W on the C site in β-silicon carbide (q = +2, W relaxed off-site, no electron–phonon scattering, defect density 1e20 cm⁻³, T = 300 K, relaxation time approximation) was studied in PBEsol (partly with r²SCAN force constants) + T-matrix and Boltzmann transport (remark: the same calculation in r2SCAN missed its lab check on dopants that give free carriers; the defect's scattering is probably a little low; may not be converged in the phonon mesh; from a small supercell, whose images affect the defect strongly), where its frequency below which phonons contribute 50% of κL equals 2.6 THz and its phonon mean free path Λ corresponding to a normalized cumulative thermal conductivity of 50% equals 170 nm.